Compound & Symmetry & Theory & Result \\
\hline
TlCr$_3$O$_8$ & C2/m, monoclinic & r²SCAN+rVV10 & G-modulus 23 GPa; Young's modulus E 57 GPa \\
Cs$_5$Rb$_3$Sn$_4$Cl$_{16}$ & Pmc2$_1$, orthorhombic & r²SCAN+rVV10 & volume 36.6 Å³ per atom \\